Calculated properties

Calculations on Mo2 S6 Sn1 in P-3m1 with r²SCAN+rVV10 yield a formation energy per atom of -0.63 eV/atom.

Calculations on Ag3 P11 in Cm with HSE06 yield a theoretical min. direct gap of 1.867 eV.

With PBEsol+DMFT, we obtain for ZrVLi in P4/nmm (at 2.5 GPa) a maximum dynamically screened moment of a d shell in the paramagnetic state of 0.257 μ_B, an instantaneous d-shell moment (maximum over sites) of 1.907 μ_B and a quasi-particle mass in units of the bare band mass of 1.157.

Calculations on Ni6 Ta1 V1 in Cmmm with HSEsol yield a near-Fermi-level density of states (DOS, window half-width ≈ 0.2 eV) of 0.314 states/eV per atom.

With rVV10, we obtain for Nb1 S3 Te1 Ti1 in P3m1 a theoretical E_g of 0.00 eV.

Calculations on Ag1 Au1 Ba1 Mg2 in I4mm with HSE06 yield a volume of 26.4 Å^3/atom.

Calculations on Cu3 S4 Zr1 in P-43m with r²SCAN yield a mass density of 3.993 g cm⁻³, a mean NN distance of 2.397 Å, an a-axis length of 5.546 Å and a ⟨d⟩ from the Zr site to its 4 NNs of 2.396 Å.

Calculations on Ba3SrNb2O9 in P-3m1 (-1.5% biaxial strain in the (10-10) plane) with SevenNet-0 (machine-learned potential) yield a lowest q = 0 optical phonon frequency ν_opt (minus sign if imaginary) of -93.37 1/cm.